DFT results

| Formula | Theory | Remark | Distance to the nearest Al atom (at its lowest site) [Å] | Height above the clean surface's outermost atom (at its lowest site) [Å] | Magnitude of its Hirshfeld spin moment (at its lowest site) [μB] |
|---|---|---|---|---|---|
| single Cu adatom on the Al_0.75Ga_0.25 top layer of Al(111) | r2SCAN+rVV10 | the adatom is metastable, as it's lower once it enters or rearranges the surface; the added element's arrangement is assumed | 2.38 | 1.65 | 0.00 |